Q: What does PBEsol+DMFT give for a Sc substitutional on Y in Y₄PdGa₁₂ in Im-3m (with 25% scandium)?
A: The maximum PM-phase persistent d-shell moment is 0.000 Bohr magnetons and the max. instantaneous d moment is 0.774 Bohr magnetons.